Simulation summary

When interstitial Cl in orthorhombic Sb2Se3 in Pnma is calculated with r2SCAN+rVV10, the minimum Cl–Sb interatomic distance in charge state -1 is 2.81 Å.